Computed values

PW91 predicts that wurtzite CdSe (-1.6% biaxial strain in the (0001) plane) (remark: without LO-TO splitting) has a highest-frequency Γ mode without LO–TO splitting of 185 cm-1. PET-OMat-S (machine-learned potential) gives Ag₂Mg (Immm, no. 71) (remark: doubtful) a formation energy from the elements of -0.19 eV per atom. DFT-LDA gives 3R-TaS₂ (at 0.5 GPa) a computed band gap of 0.00 eV. DFT (PBE) predicts that Ga₁₆Co₃Nd₄ (P4/mmm, no. 123) has a length of lattice vector a of 6.122 Å and a c of 11.35 Å. SevenNet-l3i5 (machine-learned potential) gives BiAlO₄ (P6₃mc, no. 186) a mean atomic volume of 27.0 Å³/atom. DFT (PBEsol) gives ordered Sc₀.₅In₀.₅N (P4/mmm, no. 123) a wavenumber of the lowest-lying optical phonon at the Brillouin zone centre (negative if imaginary) of 151.6 cm-1. PET-OMat-S+D3(BJ) (machine-learned potential) gives cubic MnRb₂F₆ (-0.8% biaxial strain in the (111) plane) an E_strain of 0.239 meV/atom and a mean biaxial stress (tension positive) of -0.266 GPa. DFT (PBEsol) gives rock-salt TiN (Fm-3m) a N(E) within ~0.2 eV of EF of 0.401 states/eV per atom and an average Fermi velocity of 7.366 10⁵ m/s. PBE0@PBE predicts that CaBa₂TeO₆ (Fm3̄m, no. 225) (at 3 GPa) has a computed lowest direct bandgap of 6.066 eV. DFT (PBEsol) predicts that Sn3Ge5 (P-43m) has a formation energy from the elements of 0.04 eV per atom. WC predicts that MnFe2Pt (P-6m2) (remark: doubtful) has a N(E) within ~0.2 eV of EF of 1.139 states/eV per atom, an average Fermi velocity of 2.894 10⁵ m/s, a near-EF spin polarization of -18.68 % and a largest local spin magnetic moment μ_spin of 1.554 Bohr magnetons. DFT (PBEsol) gives Pd2Au2In3Sn (Amm2) a mean atomic volume of 19.5 Å³/atom. DFT (PBEsol) gives PdCo (R3̄m, no. 166) a N(E) within ~0.2 eV of EF of 1.097 states/eV per atom, an average Fermi velocity of 3.546 10⁵ m/s, a near-EF spin polarization of -74.00 % and a largest local spin magnetic moment μ_spin of 1.882 Bohr magnetons. As measured, PdCo (phase not stated) has an ordered moment of 2 μB (for Co, neutron diffraction). DFT-LDA predicts that GeBi3SbS7 (P3m1) (-2% biaxial strain in the (0001) plane) (remark: doubtful: the gap is so narrow that the bands may be inverted) has a CBM effective mass of 0.16 m_0. DFT (PBE) gives HfNbO4 (I-4m2) a N(E) within ~0.2 eV of EF of 0.702 states/eV per atom. DFT (PBEsol) gives Cu₇LiO₄ (P2/m, no. 10) a theoretical density of 5.699 g/cm^3, a mean nearest-neighbor separation of 1.820 Å, a length of lattice vector a of 4.189 Å, a unit cell dimension b of 5.957 Å, a c of 6.023 Å and a conventional unit cell angle β of 90.97 deg.